DFT results

Formula; Symmetry; Case; Method; Remark; Result
carbon atom replacing selenium in a free-standing InSe monolayer; -; -; HSE06; "a lower state was found; such values missed their lab check"; "(2+/1+) CTL above the VBM -0.02 eV; (2+/1+) CTL below the CBM 2.29 eV; vacuum-aligned ε(+2/+1) -6.46 eV"
I_S point defect in suspended monolayer 1T-SnS2; -; -; dielectric-dependent range-separated hybrid r2SCAN; "depends on the cell's size; such values missed their lab check"; "acceptor ionization energy (0/1-) 3.13 eV; (0/1-) CTL below the CBM 0.46 eV; vacuum-aligned ε(0/-1) -4.90 eV"
alpha-AlF3; R-3c; interstitial Ti; DD-RSH-CAM; "a lower state may be missing; less sure for a partly filled d or f shell; the host's gap may be too wide; this method missed its lab check"; "(3+/2+) CTL above the VBM 6.27 eV; (3+/2+) CTL below the CBM 9.24 eV; (2+/1+) CTL above the VBM 11.70 eV; (2+/1+) CTL below the CBM 3.81 eV; (1+/0) CTL above the VBM 11.99 eV; donor ionization energy (1+/0) 3.53 eV"
orthorhombic strontium bismuth tantalum oxide; Cmc2_1, #36; gallium-for-bismuth substitution; HSE06; "a charge may not be stable; a lower state may be missing; the host's gap is unsure"; "(0/2-) CTL above the VBM 3.64 eV; (0/2-) CTL below the CBM 0.15 eV"
zinc-blende SiGe; -; cadmium-for-silicon substitution, an ordered alloy, in its lowest form at each charge; HSE06; not checked against measurements; "(1-/2-) CTL above the VBM 0.56 eV; pressure coefficient of the (-1/-2) transition level relative to the valence band maximum 2 meV/GPa; pressure coefficient of the depth of the (-1/-2) charge transition level below the conduction band edge -20 meV/GPa"
aluminium nitride; -; interstitial carbon, net spin 0 μB at charge +4 and 1 μB at charge +3; r²SCAN; "one charge is never the lowest (negative U); the same atoms are lower as another defect; an unsure charge correction; this method missed its lab check"; "(4+/3+) CTL above the VBM 0.55 eV; (4+/3+) CTL below the CBM 4.35 eV"
InGaZnO4; P2/m; Li on Zn's site next to a vacancy of O, with its cations ordered, in its lowest form at each charge; HSE06; not checked against measurements; "(1+/1-) CTL above the VBM 2.89 eV; pressure coefficient of the (+1/-1) transition level relative to the valence band maximum -9 meV/GPa; pressure coefficient of the depth of the (+1/-1) charge transition level below the conduction band edge 32 meV/GPa"
Bi adatom on free-standing monolayer 2H-MoTe2; -; -; dielectric-dependent range-separated hybrid r2SCAN; "the defect holds the carrier little better than the perfect sheet does; such values missed their lab check"; "acceptor ionization energy (0/1-) 1.85 eV; (0/1-) CTL below the CBM 0.05 eV; vacuum-aligned ε(0/-1) -3.55 eV"
CuAu-ordered GaAlAs2; -; magnesium-for-aluminum substitution, an ordered alloy; DD-RSH-CAM + a hydrogenic model with r2SCAN's band mass; this method missed its lab check; "acceptor ionization energy (0/1-) 0.04 eV; (0/1-) CTL below the CBM 1.99 eV"
bixbyite diindium trioxide; Ia-3, #206; interstitial nitrogen; HSE06; "a lower state may be missing; the host's gap may be too narrow; this method missed its lab check"; "(3+/2+) CTL above the VBM 1.00 eV; (3+/2+) CTL below the CBM 1.60 eV"
free-standing pentagonal PdSe2 ML with F on one Se site; -; -; dielectric-dependent range-separated hybrid r2SCAN; such values missed their lab check; "acceptor ionization energy (0/1-) 2.00 eV; (0/1-) CTL below the CBM 0.80 eV; vacuum-aligned ε(0/-1) -4.29 eV"
silicon atom replacing tungsten in a free-standing WSi2N4 monolayer; -; -; dielectric-dependent range-separated hybrid r2SCAN; such values missed their lab check; "(1-/2-) CTL above the VBM 2.31 eV; (1-/2-) CTL below the CBM 0.95 eV; vacuum-aligned ε(-1/-2) -3.48 eV"
gallium mononitride; -; rhenium-for-gallium substitution; DD-RSH-CAM; "spin-orbit coupling matters here, and is left out; less sure for a partly filled d or f shell"; "(4+/3+) CTL above the VBM 0.46 eV; (4+/3+) CTL below the CBM 3.17 eV; (3+/2+) CTL above the VBM 0.71 eV; (3+/2+) CTL below the CBM 2.92 eV; (2+/1+) CTL above the VBM 2.43 eV; (2+/1+) CTL below the CBM 1.21 eV"
m-zirconium(IV) oxide; -; oxygen self-interstitial complexed with a silicon-for-zirconium substitution, in its lowest form at each charge; r²SCAN; not checked against measurements; "(0/2-) CTL above the VBM 1.53 eV; pressure coefficient of the (0/-2) transition level relative to the valence band maximum -6 meV/GPa; pressure coefficient of the depth of the (0/-2) charge transition level below the conduction band edge 7 meV/GPa"
wurtzite cadmium monosulfide; P6_3mc, #186; interstitial ruthenium; HSE06; "a lower state may be missing; less sure for a partly filled d or f shell; this method missed its lab check"; "(2+/1+) CTL above the VBM 1.23 eV; (2+/1+) CTL below the CBM 0.99 eV; (1+/0) CTL above the VBM 1.93 eV; donor ionization energy (1+/0) 0.30 eV"
sinoite (disilicon dinitride oxide); -; manganese-for-silicon substitution, in its lowest form at each charge; HSE06; not checked against measurements; "(1-/2-) CTL above the VBM 3.78 eV; pressure coefficient of the (-1/-2) transition level relative to the valence band maximum 39 meV/GPa; pressure coefficient of the depth of the (-1/-2) charge transition level below the conduction band edge 19 meV/GPa"
added Mo atom in a-TiO2; -; mean over cells' lowest sites; r2SCAN+rVV10 on r2SCAN geometries; "not checked against measurements; a learned potential made the glass"; (6+/5+) CTL above the VBM 2.01 eV
beta-trisilicon tetranitride; -; osmium-for-silicon substitution, net spin 2 μB at charge +2 and 1 μB at charge +1; r²SCAN; "the spin is unsure; one charge would lose its carrier to a band; this method missed its lab check"; "(2+/1+) CTL above the VBM -0.18 eV; (2+/1+) CTL below the CBM 5.17 eV"
indium monoarsenide; -; ruthenium-for-indium substitution; DD-RSH-CAM; "spin-orbit coupling matters here, and is left out; less sure for a partly filled d or f shell; a lower state may be missing; this method missed its lab check"; "(1+/0) CTL above the VBM 0.50 eV; donor ionization energy (1+/0) 0.03 eV"
2H-tungsten(IV) selenide; -; beryllium-for-tungsten substitution; HSE06; a lower state may be missing; "acceptor ionization energy (0/1-) 0.47 eV; (0/1-) CTL below the CBM 1.05 eV; (1-/2-) CTL above the VBM 1.01 eV; (1-/2-) CTL below the CBM 0.51 eV"
interstitial Mo in amorphous SiBCN containing 8% H; -; mean over cells' lowest sites; DD-PBE0 on r2SCAN geometries; "not checked against measurements; the glass is a bond-switching model; charge or spin leaves the guest in some cells; the guest binds to a flaw of the glass in some cells; this method may prefer other sites; a charge between them is left out, as it didn't stay on the guest"; (4+/2+) CTL above the VBM 0.51 eV
alpha-quartz silicon(IV) oxide; -; phosphorus-for-oxygen substitution, net spin 0 μB at charge +3 and 1 μB at charge +2; HSE06; "it has rearranged away from the named sites; one charge is never the lowest (negative U); an unsure charge correction"; "(3+/2+) CTL above the VBM 1.27 eV; (3+/2+) CTL below the CBM 6.56 eV"
B-Nb2O5; C2/c; P on Nb's site; r2SCAN with HSE06 band edges; "the host's gap is unsure; the carriers probably lie mostly on the host's atoms"; "(2+/0) CTL above the VBM 1.48 eV; (2+/0) CTL below the CBM 2.58 eV"
amorphous SiO2 with one OH group to six Si, containing one interstitial Al atom; -; mean over cells' lowest sites; DD-PBE0 on r2SCAN geometries; "not checked against measurements; the glass is a bond-switching model"; (3+/1+) CTL above the VBM 3.72 eV